Formula & Space group & Theory & Remark & Result \\
\hline
CuAlS$_{2}$(101) on ZnGeP$_{2}$(101), coincidence cell 2 & - & r2SCAN+rVV10 with dielectric-dependent hybrid r2SCAN band edges & this method missed its lab check & barrier height for electrons going from ZnGeP$_{2}$ to CuAlS$_{2}$ 0.66 eV \\
LiO$_{8}$ & R$\bar{3}$m, No. 166 & DFT-r2SCAN & - & highest pure quadrupole resonance frequency of lithium 0.049 MHz \\